{"formula": "GaRhY", "sg": "Pnma", "xc": "r²SCAN", "bulk modulus [GPa]": 118}
{"formula": "Al5BO9", "sg": "Cmc2_1", "xc": "evGW0 from r2SCAN", "least direct gap by evGW0 [eV]": 8.69}
{"formula": "CaSc2Te4", "sg": "P2/m", "xc": "r2SCAN+rVV10", "density [g/cm³]": 4.88, "energy above competing phases [meV/atom]": 19, "cohesive energy [eV/atom]": 4.51}
{"formula": "AlB2Co5Sc2", "sg": "P4/mbm", "xc": "r²SCAN", "formation energy [eV/atom]": -0.5}